Q: What does DFT-r2SCAN give for K2In2B2P4O16(OH)2 (P-1)?
A: The static ε_r is 6.

Task: estimate the r²SCAN+U and HSE06 result for AgFe(CO3)2 (R-3).
Answer: static ε_r 10

Q: What does DFT-r2SCAN give for Ca9O2F14 (P-3)?
A: The static ε_r is 7.

Q: What does DFT-r2SCAN give for MoO3 (Cmcm)?
A: The static ε_r is 56.
In experiments on MoO3 (Pnma), the static permittivity is 17 (at 1 kHz).

Task: estimate the r²SCAN+U and HSE06 result for Mg3Co2O7 (Cmc21).
Answer: static ε_r 16

Q: What does r²SCAN and r²SCAN+rVV10 give for BaLaCuTe2Se (Cmcm)?
A: The static ε_r is 14.

Q: What does r²SCAN+U and PBEsol+U give for La5Mo4O16 (P1)?
A: The static ε_r is 27.

Task: estimate the DFT-r2SCAN result for CsCl-type CsAu (Pm-3m).
Answer: static ε_r 9

Task: estimate the DFT-r2SCAN result for Ca3SnSi2O9 (P21/c).
Answer: static ε_r 9
Experiment gives it a static permittivity of 8.4 (cuspidine, ceramic, microwave frequency).

Q: What does DFT-r2SCAN give for Ba3AlO4F (Pnma)?
A: The static ε_r is 16.

Q: What does DFT-r2SCAN give for fergusonite TmNbO4?
A: The static ε_r is 20.

Q: What does DFT-r2SCAN give for CaInGaF6 (P312)?
A: The static ε_r is 13.

Q: What does r²SCAN+U and HSE06 give for Gd3FeO6 (Cmc21)?
A: The static ε_r is 15.

Q: What does r²SCAN+U and HSE06 give for CoW(PO4)2 (P21/m)?
A: The static ε_r is 7.

Q: What does r²SCAN+U and HSE06 give for GaVO3 (P21/m)?
A: The static ε_r is 10.

Q: What does DFT-r2SCAN give for Mg4HgS5 (R3m)?
A: The static ε_r is 8.